| formula | symmetry | case | functional | remark | result |
|---|---|---|---|---|---|
| cubic Al₃Li | Pm3̄m, cubic | random distribution of lithium vacancies, 5.8 defects per 100 lattice sites, i.e. 23% of the Li sublattice | r²SCAN on PBEsol geometries | - | rough share of the projected density of states at the Fermi level (on Li) 9 %; rough share of the projected density of states at the Fermi level (on Al) 91 % |
| tetragonal niobium trialuminide | I4/mmm, tetragonal | random substitution of aluminum by niobium, 3.1 point defects per 100 sites of the D0₂₂ lattice, corresponding to 4% of the aluminum sites | r²SCAN on PBEsol geometries | - | rough share of the projected density of states at the Fermi level (on Al) 10 %; rough share of the projected density of states at the Fermi level (on Nb) 90 % |
| tetragonal diplatinum silicide | I4/mmm, tetragonal | random distribution of platinum vacancies, 6.1 defects per 100 lattice sites, i.e. 9% of the Pt sublattice | r²SCAN on PBEsol geometries | even the perfect host changes shape in PBEsol, so it may not keep this structure | rough share of the projected density of states at the Fermi level (on Si) 10 %; rough share of the projected density of states at the Fermi level (on Pt) 90 % |
| cubic rhodium aluminide | Pm3̄m, cubic | random substitution of rhodium by fluorine, 2.8 defects per 100 lattice sites, i.e. 6% of the Rh sublattice | r²SCAN on PBEsol geometries | many defects may have changed form on relaxing | rough share of the projected density of states at the Fermi level (on Rh) 93 %; rough share of the projected density of states at the Fermi level (on Al) 6 %; rough share of the projected density of states at the Fermi level (on F) 1 % |
| amorphous CoAl (a-CoAl) | - | melt-quenched, begun with parallel moments | DFT-PBEsol | a learned potential made the glass | rough share of the projected density of states at the Fermi level (on Co) 98 %; rough share of the projected density of states at the Fermi level (on Al) 2 % |
| cubic nickel disilicide | Fm3̄m, cubic | random distribution of nickel vacancies, 5.8 defects per 100 lattice sites, i.e. 17% of the Ni sublattice | r²SCAN on PBEsol geometries | - | rough share of the projected density of states at the Fermi level (on Ni) 60 %; rough share of the projected density of states at the Fermi level (on Si) 40 % |
| hexagonal vanadium disilicide | P6₂22, hexagonal | random substitution of vanadium by silicon, 12.2 defects per 100 lattice sites, i.e. 37% of the V sublattice | r²SCAN on PBEsol geometries | the lattice partly rebuilt itself on relaxing; not fully relaxed | rough share of the projected density of states at the Fermi level (on V) 73 %; rough share of the projected density of states at the Fermi level (on Si) 27 % |
| amorphous Ti5Si3 | - | melt-quenched | r²SCAN on PBEsol geometries | a learned potential made the glass | rough share of the projected density of states at the Fermi level (on Ti) 97 %; rough share of the projected density of states at the Fermi level (on Si) 3 % |